| Crystal | Symmetry | Case | Method | Remark | Result |
|---|---|---|---|---|---|
| orthorhombic sodium tetrachlorogallate | P2<sub>1</sub>2<sub>1</sub>2<sub>1</sub>, #19 | - | DFT-PBEsol | - | calculated width of the largest electronic gap close to E<sub>F</sub> 4.329 eV; calculated HOMO-LUMO energy gap ΔE<sub>HL</sub> 4.329 eV |
| tetragonal spinel GeCu<sub>2</sub>O<sub>4</sub> | - | copper-site iridium (IrCu), 1 of 8 replaced | r2SCAN+rVV10 | - | calculated width of the largest electronic gap close to E<sub>F</sub> 0.456 eV; calculated HOMO-LUMO energy gap ΔE<sub>HL</sub> 0.163 eV |
| tetragonal LiAg<sub>3</sub>Br<sub>4</sub> | I-42m, #121 | - | DFT-HSE06 | - | calculated width of the largest electronic gap close to E<sub>F</sub> 3.091 eV; calculated HOMO-LUMO energy gap ΔE<sub>HL</sub> 3.091 eV |
| Si<sub>2</sub>Se | - | sheet | HSE12s | - | calculated width of the largest electronic gap close to E<sub>F</sub> 0.704 eV; calculated HOMO-LUMO energy gap ΔE<sub>HL</sub> 0.704 eV |
| monoclinic TiGaF<sub>5</sub> | C2/c, #15 | neutral missing gallium atom (VGa), calculated in a cell of 28 atoms | DD-PBE0 | doubtful | calculated width of the largest electronic gap close to E<sub>F</sub> 3.420 eV |
| CuInAl4O8 | F-43m | neutral Al-on-In antisite, 56-atom cell | HISS | doubtful | calculated width of the largest electronic gap close to E<sub>F</sub> 2.553 eV |
| monoclinic Ca<sub>5</sub>MgS<sub>6</sub> | C2/m, #12 | - | LDA (VWN) | - | calculated width of the largest electronic gap close to E<sub>F</sub> 2.280 eV; calculated HOMO-LUMO energy gap ΔE<sub>HL</sub> 2.280 eV |
| monoclinic K<sub>2</sub>ThAu<sub>2</sub>Te<sub>4</sub> | C2/m, #12 | tellurium-site bismuth (BiTe) (next to 2 Au), 1 of 16 replaced | BEEF-vdW | - | calculated width of the largest electronic gap close to E<sub>F</sub> 0.634 eV; calculated HOMO-LUMO energy gap ΔE<sub>HL</sub> 0.000 eV |